Calculated properties

Calculations on Rb2CaCu3F12 (space group C2/m) with r²SCAN yield an E<sub>f</sub> of -2.49 eV per atom.